## threefold-coordinated Ge atom bonded to two Ge and one O, close to the SiO2/Ge(001) interface, 0.6 Å into the Ge from interface 1, total charge 0, reaction: Ge• + HCl → Ge-Cl + H
r2SCAN results
remark: one path at one site in one model; a route with other bond changes is lower; the released atom ends up bonded, not free; an end point may not be fully relaxed; may include a change elsewhere in the stack; more than one step, with one saddle converged; not checked against measurements
relative energy of the transition state (zero: separated neutral dangling bond and HCl gas molecule): 1.71 eV